* Mo3N (P6322), on the lattice of Ti3N: TM density of states within about 0.2 eV of the Fermi energy 0.711 states/eV per atom
* geikielite (MgTiO3) (R-3): DFT-HSE06 theoretical Eg 5.34 eV; vs experiment: band gap 3.7 eV (geikielite)